Task: estimate the PET-OMat-S (machine-learned potential) result for neutral interstitial indium (In_i) in In5Ga2P3Sb4 (Cm, no. 8) (42-atom supercell, referenced to the pure elements).
Answer: ΔEf 0.88 eV

Q: What does r²SCAN+rVV10 give for CrPd2O6 (C2/m, no. 12)?
A: The maximum local spin moment is 1.946 Bohr magnetons.

Task: estimate the PBEsol result for FeTi2Si2 (P4/mbm, no. 127).
Answer: cell volume per atom 13.5 A^3/atom

Task: estimate the LDA result for D022 vanadium trialuminide(100) surface (3.7-Å-thick slab).
Answer: density of electronic states g(E) within roughly 0.2 eV on either side of the Fermi level 0.852 states/eV per atom, spin polarization P close to the Fermi level -7.51 % and maximum local spin moment 1.288 Bohr magnetons

Task: estimate the HISS result for the (100) surface of LaPtGe3 (I4mm) (9.0 Å film).
Answer: calculated VBM–CBM gap 0.00 eV

Task: estimate the PBEsol result for a neutral H interstitial in UCu2P2O10 (C2/m) (30-atom cell) (remark: doubtful).
Answer: total spin magnetic moment of the cell 0.041 Bohr magnetons and maximum local spin moment 0.534 Bohr magnetons

Q: What does SG4 give for Sc6ZnAl5(010) surface (Cmmm, no. 65) (21.2-Å-thick slab)?
A: The density of electronic states g(E) within roughly 0.2 eV on either side of the Fermi level is 0.533 states/eV per atom.

Task: estimate the PET-OMat-S (machine-learned potential) result for MnFe2MgN (P4/mmm, no. 123).
Answer: Voigt–Reuss–Hill shear modulus 64.50 GPa, Young's modulus (Voigt–Reuss–Hill average) 140.0 GPa, elastic constant C11 162.0 GPa, elastic constant C12 20.24 GPa, elastic constant C13 3.31 GPa and elastic constant C33 133.3 GPa

Q: What does r²SCAN+rVV10 give for nitrogen on the oxygen site (N_O) in Ba2LaIrO6 (R-3, no. 148) (sublattice concentration 1/18)?
A: The density of electronic states g(E) within roughly 0.4 eV on either side of the Fermi level is 0.318 states/eV per atom, the spin polarization P close to the Fermi level is -39.10 %, the total spin magnetic moment of the cell is 5.551 Bohr magnetons and the maximum local spin moment is 1.064 Bohr magnetons.

Task: estimate the HSE06 result for Sn substituting for Cr in Cr2InTe4 (I41/amd) (1 in 8).
Answer: density of electronic states g(E) within roughly 0.4 eV on either side of the Fermi level 0.241 states/eV per atom, spin polarization P close to the Fermi level 73.13 %, total spin magnetic moment of the cell 23.62 Bohr magnetons and maximum local spin moment 3.752 Bohr magnetons

Q: What does PBEsol+DMFT give for iron on the platinum site (Fe_Pt) in SnPtO4 (I41md, no. 109) (25% Fe substitution)?
A: The maximum PM-phase persistent d-shell moment is 4.141 Bohr magnetons and the largest equal-time local magnetic moment of any d shell is 4.245 Bohr magnetons.

Task: estimate the vdW-DF3-opt2 result for a thin (11-20)-oriented layer of Hf4Sb2AsP (thickness ~8 Å, N replacing the outermost P atoms).
Answer: work function φ 4.15 eV

Task: estimate the PBEsol result for the (110) surface of Co4CuGa5 (P4/mmm) (4.0 Å film).
Answer: surface energy σ 1.67 J/m2

Q: What does HSE06 give for the (0001) surface of Co (cobalt) (P6/mmm, no. 191) (4.0-Å-thick slab) (remark: doubtful: the run may have ended in a false, metastable or unconverged electronic or spin state)?
A: The density of electronic states g(E) within roughly 0.2 eV on either side of the Fermi level is 0.221 states/eV per atom, the spin polarization P close to the Fermi level is 13.45 % and the maximum local spin moment is 2.107 Bohr magnetons.

Q: What does PBEsol give for Pb substituting for In in AgInSe2 (R-3m) (1 in 7)?
A: The ΔE_sub is 0.09 eV.

Task: estimate the optB88-vdW result for gold on the nickel site (Au_Ni) (site 1 of 4) in Ti4Ni4Ge3Si (Pm, no. 6) (sublattice concentration 1/8).
Answer: density of electronic states g(E) within roughly 0.4 eV on either side of the Fermi level 0.587 states/eV per atom

Q: What does r2SCAN give for Ba2Au(100) surface (I4/mcm, no. 140) (11.8-Å-thick slab)?
A: The work function φ is 2.27 eV.

Task: estimate the BEEF-vdW result for the (110) surface of AgCuIn2Bi2 (F222) (7.2 Å film).
Answer: work function φ 4.31 eV

Task: estimate the LDA+U result for the (001) surface of Cs2PuO2Cl4 (cesium plutonyl chloride) (C2/m, no. 12) (11.8-Å-thick slab).
Answer: maximum local spin moment 1.714 Bohr magnetons

Task: estimate the r2SCAN result for Zr2Pt2AlBi (Fdd2, no. 43).
Answer: a-axis lattice constant 9.000 Å, unit-cell edge length b 9.006 Å and c-axis length 12.70 Å

Q: What does r2SCAN give for silicon on the tellurium site (Si_Te) in Cu2HgSnTe4 (I-42m, no. 121) (sublattice concentration 1/16)?
A: The ΔE_sub is 1.71 eV.

Task: estimate the PBEsol result for neutral vanadium on the zirconium site (site 2 of 2) in Hf3Zr4VN8 (R-3m, no. 166) (32-atom supercell, referenced to the pure elements).
Answer: ΔEf 2.02 eV

Q: What does HSE06 give for arsenic on the selenium site (As_Se) in tetragonal copper cadmium germanium selenide (sublattice concentration 1/16) (remark: doubtful: it includes the strain energy of another functional's geometry)?
A: The ΔE_sub is 1.51 eV.

Q: What does LDA give for an atomically thin sheet of In2GaV3C3Ge3 (remark: doubtful: it includes the strain energy of another functional's geometry)?
A: The mixing energy relative to isostructural InVCGe and GaVCGe sheets is -10.65 meV/atom.